Relaxed structures from a DFT study of interstitial Li at the C core of the 90° Shockley partial in SiC (F-43m)

They can include metastable forms and reference structures, such as a clean host or a free molecule. Learned potentials proposed many of the starting structures, and made any amorphous part.

The defect in the dipole's cell (C288LiSi288, charge +1), relaxed in r2SCAN:
577
Lattice="15.0888 -15.1411 0.0158 16.9147 15.1411 -0.0209 0 0 12.3218" pbc="T T T"
Si 17.459 -12.284 0.011
C 12.054 -10.414 0.01
Si 13.838 -9.777 0.009
C 8.442 -7.881 0.017
C 15.644 -5.363 0.005
C 20.934 -5.375 0.004
Si 22.708 -4.793 0.018
Si 6.601 -4.693 0.011
Si 17.429 -4.735 0.002
C 22.786 -2.882 0.019
C 27.855 -2.921 0.01
C 6.525 -2.802 0.006
C 17.533 -2.843 0.001
Si 2.877 -2.194 0.011
Si 14.029 -2.198 0.002
C 2.616 -0.307 0.032
C 14.287 -0.315 0.003
Si 0.813 0.323 0.004
Si 6.05 0.362 0.016
C 16.273 2.212 -0.002
C 27.268 2.155 0.005
Si 18.07 2.849 -0.005
Si 29.049 2.832 -0.007
Si 12.822 2.896 -0.001
C 18.151 4.737 0.001
C 23.546 4.681 0.029
C 12.867 4.762 0.005
Si 25.352 5.335 0.005
Si 14.629 5.376 0.003
Si 19.945 5.364 0.005
C 9.342 7.239 -0.004
C 14.638 7.254 0.007
C 19.966 7.258 0.002
Si 11.109 7.839 0.02
Si 16.402 7.888 0
Si 21.755 7.892 0.007
C 11.089 9.704 0.048
C 16.365 9.775 -0.003
C 21.731 9.791 -0.004
Si 12.837 10.346 0.007
Si 18.13 10.411 -0.007
C 18.033 12.299 -0.014
Si 14.482 12.905 -0.016
Si 10.911 0.5 0.137
Si 23.542 2.76 0.065
Si 24.626 -2.451 0.184
C 25.066 -0.53 0.615
Si 8.811 0.505 1.166
C 26.589 -0.503 1.316
C 9.409 -2.732 1.448
C 13.053 -12.935 1.547
Si 14.817 -12.294 1.55
C 14.739 -10.405 1.548
C 20.031 -10.365 1.53
Si 16.507 -9.771 1.547
C 11.13 -7.886 1.546
C 16.492 -7.883 1.544
C 21.777 -7.881 1.537
Si 12.93 -7.253 1.547
Si 18.262 -7.251 1.543
Si 23.548 -7.299 1.549
C 12.966 -5.352 1.547
C 18.294 -5.367 1.542
C 7.55 -5.296 1.547
Si 20.067 -4.757 1.544
Si 9.367 -4.659 1.508
Si 14.77 -4.73 1.546
C 20.15 -2.867 1.535
C 14.876 -2.837 1.547
Si 11.335 -2.152 1.526
Si 16.688 -2.204 1.541
C 22.159 -0.361 1.466
C 16.919 -0.316 1.53
Si 18.725 0.321 1.513
Si 30.178 0.313 1.513
C 3.26 2.23 1.533
C 13.645 2.218 1.541
C 18.95 2.205 1.531
C 8.447 2.319 1.465
Si 20.777 2.828 1.544
Si 4.982 2.905 1.516
Si 10.198 2.944 1.524
Si 15.42 2.851 1.541
C 15.494 4.737 1.543
C 20.841 4.721 1.546
C 26.244 4.668 1.539
C 10.22 4.794 1.538
Si 6.697 5.401 1.507
Si 11.99 5.375 1.545
Si 17.272 5.371 1.542
C 17.291 7.261 1.542
C 22.667 7.254 1.549
Si 13.751 7.868 1.549
Si 19.071 7.895 1.541
C 19.042 9.789 1.536
Si 15.468 10.394 1.538
Si 20.822 10.433 1.535
C 15.375 12.28 1.526
Si 17.115 12.931 1.524
C 16.888 14.822 1.519
Si 11.134 -9.801 1.552
Si 7.545 -7.227 1.559
C 23.549 -5.444 1.557
Si 25.31 -4.872 1.638
C 3.826 -2.812 1.555
Si 21.917 -2.284 1.564
Si 26.997 -2.338 1.568
Si 5.611 -2.142 1.568
C 5.336 -0.256 1.613
C 11.753 -0.3 1.589
Si 3.481 0.345 1.564
Si 13.494 0.328 1.559
Si 26.278 2.734 1.553
Si 22.652 5.335 1.568
C 11.992 7.238 1.558
C 13.718 9.746 1.551
C 25.303 -3.029 1.748
C 24.387 2.107 1.657
Si 23.941 0.253 1.91
C 9.089 -0.277 2.892
Si 8.6 -2.103 3.021
C 29.279 -0.337 3.011
Si 21.332 0.279 3.019
Si 27.408 0.266 2.971
Si 7.577 2.947 3.014
C 7.579 4.802 3.041
C 15.715 -12.925 3.089
Si 17.465 -12.285 3.092
C 12.051 -10.422 3.088
C 17.395 -10.401 3.086
Si 13.836 -9.781 3.087
Si 19.15 -9.76 3.08
C 8.442 -7.883 3.096
C 13.824 -7.886 3.085
C 19.133 -7.886 3.082
Si 15.608 -7.256 3.084
Si 20.896 -7.275 3.08
Si 10.237 -7.229 3.084
C 15.647 -5.365 3.083
C 20.906 -5.414 3.083
C 10.257 -5.302 3.07
Si 22.672 -4.851 3.091
Si 12.08 -4.703 3.086
Si 17.431 -4.736 3.082
Si 6.653 -4.635 3.093
C 22.683 -3.018 3.087
C 27.862 -2.908 3.113
C 12.163 -2.805 3.096
C 17.535 -2.846 3.078
C 6.647 -2.668 3.091
Si 2.87 -2.196 3.089
Si 14.02 -2.191 3.091
Si 19.321 -2.222 3.078
C 2.624 -0.306 3.087
C 14.29 -0.308 3.113
C 19.543 -0.332 3.052
Si 0.825 0.324 3.071
Si 10.861 0.346 3.091
Si 16.091 0.326 3.09
C 11.013 2.236 3.059
C 16.28 2.213 3.079
C 21.654 2.161 3.093
C 27.244 2.163 3.065
C 5.821 2.353 3.068
Si 18.077 2.848 3.078
Si 29.037 2.821 3.061
Si 12.787 2.852 3.076
C 12.847 4.732 3.084
C 18.156 4.739 3.08
C 23.545 4.684 3.128
Si 25.353 5.332 3.087
Si 9.342 5.396 3.073
Si 14.618 5.361 3.083
Si 19.952 5.367 3.086
C 14.631 7.243 3.087
C 9.34 7.251 3.082
C 19.976 7.269 3.081
Si 11.113 7.834 3.107
Si 16.397 7.883 3.082
Si 21.771 7.909 3.085
C 11.102 9.685 3.14
C 16.362 9.77 3.078
C 21.763 9.831 3.075
Si 12.837 10.35 3.1
Si 18.127 10.408 3.075
C 18.028 12.297 3.065
Si 14.477 12.915 3.061
Si 6.013 0.502 3.215
Si 23.531 2.767 3.189
Si 24.366 -2.355 3.276
C 23.844 -0.514 3.733
Si 8.105 0.511 4.25
C 22.302 -0.502 4.396
C 8.436 2.321 4.549
C 13.038 -12.938 4.622
Si 14.81 -12.299 4.628
C 14.734 -10.409 4.628
C 20.029 -10.362 4.63
Si 11.151 -9.779 4.629
Si 16.504 -9.774 4.626
C 11.14 -7.873 4.623
C 16.489 -7.886 4.625
C 21.779 -7.879 4.62
Si 18.259 -7.255 4.622
Si 23.548 -7.287 4.637
Si 7.544 -7.229 4.637
Si 12.936 -7.247 4.624
C 12.972 -5.352 4.621
C 18.288 -5.374 4.622
C 23.547 -5.428 4.643
C 7.55 -5.3 4.633
Si 20.06 -4.768 4.622
Si 9.364 -4.662 4.623
Si 14.775 -4.73 4.623
C 20.137 -2.891 4.618
C 3.809 -2.83 4.623
C 14.885 -2.841 4.623
C 9.402 -2.734 4.619
Si 21.906 -2.329 4.611
Si 26.967 -2.275 4.638
Si 16.695 -2.204 4.62
Si 5.576 -2.143 4.628
C 26.733 -0.383 4.55
C 16.936 -0.318 4.62
Si 3.419 0.336 4.646
Si 13.429 0.339 4.648
Si 18.736 0.318 4.604
Si 30.157 0.31 4.572
C 3.253 2.23 4.622
C 13.633 2.22 4.621
C 18.945 2.207 4.617
Si 15.417 2.848 4.618
Si 20.769 2.825 4.622
Si 26.341 2.81 4.638
Si 4.978 2.91 4.619
Si 10.192 2.899 4.597
C 15.492 4.734 4.622
C 20.838 4.723 4.627
C 26.279 4.712 4.622
C 10.215 4.766 4.608
Si 22.646 5.345 4.65
Si 6.698 5.4 4.593
Si 11.985 5.364 4.627
Si 17.272 5.368 4.621
C 11.991 7.229 4.642
C 17.29 7.257 4.621
C 22.664 7.26 4.63
Si 13.751 7.863 4.629
Si 19.069 7.89 4.621
C 13.722 9.738 4.631
C 19.038 9.782 4.614
Si 15.468 10.395 4.618
Si 20.816 10.424 4.614
C 15.376 12.285 4.606
Si 17.116 12.933 4.603
C 16.89 14.825 4.584
Si 25.306 -4.834 4.687
C 25.283 -2.978 4.745
Si 11.293 -2.154 4.651
C 5.163 -0.281 4.681
C 11.571 -0.27 4.694
C 24.556 2.141 4.741
Si 24.992 0.262 4.959
C 7.824 -0.283 5.96
Si 21.507 0.264 6.048
Si 8.319 -2.137 6.093
C 19.632 -0.337 6.102
C 29.362 -0.34 6.126
Si 27.572 0.264 6.083
C 21.687 2.16 6.137
C 5.873 2.258 6.144
Si 7.586 2.934 6.101
C 7.578 4.791 6.127
Si 9.344 5.384 6.147
C 18.034 12.3 6.146
Si 14.477 12.907 6.145
C 15.709 -12.926 6.17
Si 17.459 -12.284 6.172
C 12.054 -10.414 6.171
C 17.395 -10.396 6.167
Si 13.838 -9.777 6.17
Si 19.148 -9.743 6.162
C 8.443 -7.88 6.177
C 13.824 -7.882 6.167
C 19.137 -7.868 6.163
Si 15.608 -7.254 6.166
Si 20.906 -7.256 6.161
Si 10.242 -7.238 6.164
C 15.645 -5.363 6.165
C 20.929 -5.38 6.166
C 10.272 -5.327 6.15
Si 22.701 -4.789 6.181
Si 6.601 -4.693 6.172
Si 12.09 -4.715 6.161
Si 17.431 -4.734 6.163
C 22.756 -2.899 6.182
C 27.85 -2.92 6.171
C 6.525 -2.802 6.167
C 12.194 -2.824 6.16
C 17.538 -2.844 6.16
Si 2.878 -2.194 6.172
Si 14.031 -2.198 6.162
Si 19.334 -2.22 6.151
C 2.616 -0.307 6.193
C 14.29 -0.314 6.163
Si 0.813 0.323 6.165
Si 16.086 0.324 6.151
Si 6.05 0.362 6.177
C 16.275 2.212 6.158
C 27.268 2.157 6.166
C 11.069 2.345 6.153
Si 18.074 2.846 6.155
Si 23.541 2.76 6.226
Si 29.046 2.832 6.154
Si 12.821 2.896 6.16
C 18.152 4.735 6.161
C 23.548 4.683 6.19
C 12.868 4.76 6.167
Si 25.352 5.334 6.165
Si 14.629 5.376 6.164
Si 19.947 5.359 6.165
C 9.342 7.241 6.157
C 14.639 7.253 6.168
C 19.966 7.256 6.163
Si 11.107 7.846 6.181
Si 16.402 7.888 6.162
Si 21.756 7.891 6.167
C 11.086 9.712 6.21
C 16.367 9.775 6.158
C 21.732 9.791 6.157
Si 12.833 10.351 6.168
Si 18.131 10.411 6.154
Si 24.527 -2.327 6.335
Si 10.91 0.5 6.298
C 25.057 -0.503 6.771
Si 8.811 0.505 7.327
C 26.594 -0.496 7.478
C 9.409 -2.732 7.609
C 8.447 2.319 7.626
C 13.053 -12.935 7.707
Si 14.816 -12.294 7.711
C 14.738 -10.405 7.709
C 20.031 -10.366 7.69
Si 11.133 -9.801 7.712
Si 16.507 -9.771 7.707
C 11.13 -7.886 7.707
C 16.492 -7.883 7.705
C 21.777 -7.881 7.698
Si 12.93 -7.253 7.708
Si 18.261 -7.251 7.704
Si 23.548 -7.298 7.709
Si 7.545 -7.228 7.719
C 12.966 -5.352 7.707
C 18.293 -5.368 7.704
C 23.546 -5.447 7.717
C 7.55 -5.296 7.708
Si 20.066 -4.755 7.705
Si 9.367 -4.659 7.668
Si 14.771 -4.73 7.706
C 20.149 -2.867 7.7
C 3.826 -2.812 7.716
C 14.878 -2.836 7.707
Si 21.922 -2.272 7.707
Si 26.972 -2.332 7.716
Si 11.336 -2.152 7.686
Si 16.691 -2.204 7.698
Si 5.611 -2.142 7.729
C 22.169 -0.379 7.651
C 11.753 -0.3 7.749
C 16.93 -0.317 7.685
Si 3.481 0.345 7.724
Si 13.495 0.327 7.718
Si 18.75 0.314 7.655
Si 30.179 0.313 7.671
C 3.26 2.23 7.694
C 13.645 2.218 7.701
C 18.957 2.201 7.688
Si 26.272 2.731 7.713
Si 20.788 2.812 7.691
Si 4.982 2.904 7.676
Si 10.198 2.945 7.685
Si 15.42 2.85 7.7
C 15.495 4.736 7.703
C 20.844 4.713 7.703
C 26.243 4.667 7.7
C 10.22 4.794 7.698
Si 22.652 5.334 7.727
Si 6.697 5.401 7.668
Si 11.99 5.375 7.704
Si 17.272 5.371 7.701
C 11.992 7.238 7.716
C 17.291 7.261 7.702
C 22.667 7.254 7.71
Si 13.751 7.869 7.708
Si 19.071 7.895 7.701
C 13.719 9.746 7.709
C 19.042 9.789 7.697
Si 15.468 10.394 7.698
Si 20.822 10.433 7.696
C 15.376 12.28 7.684
Si 17.115 12.931 7.684
C 16.889 14.822 7.679
Si 25.296 -4.845 7.786
C 5.336 -0.256 7.774
C 24.381 2.106 7.819
C 25.267 -2.997 7.881
Si 23.917 0.237 8.024
C 9.09 -0.277 9.053
Si 27.417 0.266 9.117
C 15.715 -12.926 9.249
C 12.051 -10.421 9.249
C 17.395 -10.401 9.247
Si 13.836 -9.781 9.248
Si 19.15 -9.761 9.241
C 13.824 -7.886 9.246
C 19.132 -7.887 9.243
Si 15.608 -7.256 9.245
Si 20.895 -7.276 9.24
Si 10.237 -7.228 9.244
C 15.646 -5.365 9.244
C 20.905 -5.415 9.245
C 10.257 -5.302 9.231
Si 22.671 -4.854 9.248
Si 12.08 -4.703 9.247
Si 17.429 -4.736 9.242
C 22.679 -3.023 9.243
C 17.532 -2.847 9.24
Si 2.87 -2.196 9.25
Si 14.02 -2.191 9.25
Si 19.316 -2.222 9.233
Si 8.6 -2.103 9.181
C 2.624 -0.306 9.248
C 19.535 -0.332 9.217
C 29.284 -0.337 9.171
Si 0.825 0.324 9.231
Si 16.092 0.325 9.242
Si 21.32 0.282 9.166
C 11.013 2.236 9.22
C 16.281 2.212 9.237
C 27.245 2.163 9.226
C 5.821 2.353 9.229
Si 18.078 2.847 9.23
Si 29.037 2.822 9.221
Si 7.577 2.947 9.175
Si 12.787 2.852 9.236
C 12.847 4.732 9.244
C 18.157 4.738 9.238
C 7.579 4.802 9.202
Si 25.353 5.333 9.246
Si 9.342 5.396 9.234
Si 14.618 5.361 9.243
Si 19.952 5.367 9.24
C 14.631 7.243 9.246
C 9.34 7.251 9.242
C 19.976 7.269 9.24
Si 16.397 7.883 9.242
Si 21.771 7.909 9.245
C 16.362 9.77 9.238
C 21.763 9.831 9.237
Si 18.127 10.408 9.235
C 18.028 12.297 9.226
Si 14.476 12.915 9.215
Si 17.465 -12.285 9.253
C 8.442 -7.882 9.257
Si 6.653 -4.635 9.254
C 27.86 -2.908 9.259
C 12.163 -2.805 9.256
C 6.647 -2.668 9.252
C 14.29 -0.308 9.27
Si 10.861 0.346 9.251
C 21.652 2.163 9.258
Si 23.529 2.766 9.342
C 23.545 4.684 9.289
Si 11.112 7.835 9.26
C 11.1 9.687 9.283
Si 12.836 10.351 9.253
Si 24.361 -2.359 9.431
Si 6.013 0.502 9.376
C 23.84 -0.517 9.909
Si 8.105 0.51 10.411
C 22.254 -0.5 10.556
Si 21.884 -2.35 10.744
C 26.749 -0.389 10.703
Si 30.158 0.31 10.731
C 8.437 2.321 10.71
C 16.89 14.825 10.745
C 13.039 -12.939 10.783
Si 14.811 -12.299 10.788
C 14.735 -10.409 10.789
C 20.029 -10.362 10.791
Si 11.153 -9.776 10.79
Si 16.504 -9.774 10.787
C 11.141 -7.871 10.784
C 16.488 -7.887 10.786
C 21.779 -7.879 10.781
Si 18.258 -7.256 10.783
Si 23.549 -7.29 10.797
Si 7.544 -7.229 10.798
Si 12.936 -7.247 10.785
C 12.972 -5.352 10.782
C 18.286 -5.376 10.784
C 23.55 -5.43 10.802
C 7.55 -5.3 10.794
Si 25.317 -4.857 10.835
Si 20.056 -4.773 10.782
Si 9.364 -4.662 10.783
Si 14.773 -4.73 10.784
C 20.125 -2.894 10.784
C 3.808 -2.83 10.784
C 14.882 -2.841 10.784
C 9.402 -2.734 10.779
Si 26.984 -2.284 10.787
Si 11.293 -2.154 10.811
Si 16.69 -2.205 10.78
Si 5.576 -2.143 10.789
C 5.163 -0.282 10.843
C 16.924 -0.318 10.778
Si 3.419 0.336 10.807
Si 13.43 0.339 10.807
Si 18.71 0.324 10.752
C 3.253 2.23 10.783
C 13.634 2.22 10.781
C 18.939 2.21 10.775
Si 15.418 2.847 10.777
Si 20.758 2.841 10.771
Si 26.349 2.821 10.797
Si 4.978 2.91 10.78
Si 10.192 2.899 10.758
C 15.492 4.734 10.782
C 20.835 4.731 10.785
C 26.281 4.717 10.783
C 10.216 4.766 10.769
Si 22.645 5.346 10.808
Si 6.698 5.399 10.754
Si 11.984 5.365 10.786
Si 17.272 5.368 10.78
C 11.99 7.231 10.798
C 17.29 7.257 10.781
C 22.664 7.261 10.791
Si 13.75 7.862 10.788
Si 19.069 7.89 10.781
C 13.721 9.739 10.789
C 19.038 9.782 10.775
Si 15.467 10.395 10.777
Si 20.816 10.424 10.775
C 15.374 12.285 10.763
Si 17.115 12.932 10.763
C 25.309 -3.005 10.884
C 11.572 -0.27 10.854
C 24.563 2.149 10.899
Si 25.04 0.289 11.075
C 7.824 -0.283 12.121
Li 23.235 -0.831 12.184
Si 21.359 0.34 12.235
Si 27.578 0.262 12.246
C 15.709 -12.926 12.331
C 17.395 -10.396 12.328
Si 19.149 -9.742 12.323
C 13.823 -7.882 12.328
C 19.139 -7.866 12.324
Si 15.608 -7.254 12.327
Si 20.909 -7.256 12.322
Si 10.242 -7.238 12.325
C 10.271 -5.328 12.311
Si 12.089 -4.715 12.322
C 12.193 -2.824 12.321
Si 19.322 -2.223 12.315
Si 8.319 -2.137 12.254
C 19.579 -0.329 12.269
C 29.364 -0.341 12.288
Si 16.08 0.325 12.313
C 21.662 2.189 12.3
C 5.873 2.257 12.305
C 11.069 2.345 12.314
Si 7.587 2.933 12.262
C 7.578 4.79 12.288
Si 9.344 5.383 12.308
